Calculated properties

According to HSEsol, CaYBiSe4 (P2/m) has an average volume per atom of 28.0 A^3/atom.

At the r2SCAN level, beta-Au2Al shows a magnetic moment per atom of 0.00 μB per atom.

According to r2SCAN, BiNb3O9 (P21/m) has a volumetric mass density of 6.27 g/cm^3, an E_compound − E_competing phases of 13 meV/atom and a cohesive energy Ec of 6.23 eV/atom.

According to r2SCAN, Sr5Cd3 (I4/mcm) has a calculated bandgap of 0.00 eV.

At the r2SCAN level, Cl_i in HfTi3N4 (Pm-3m) shows a relaxation volume of one Cl interstitial of 24.3 Å^3 and a change in total magnetization of the cell upon insertion of one Cl atom of 0.00 μ_B.

According to r2SCAN, La4Au4O11(OH) (P1) has a magnetic moment per atom of 0.00 μB per atom.

According to r2SCAN, ScTi2N3 (P-3m1) has a formation energy of -2.01 eV/atom.

At the r2SCAN level, the (121) surface of GdAl4 (Imma) shows a work function Φ of 4.04 eV.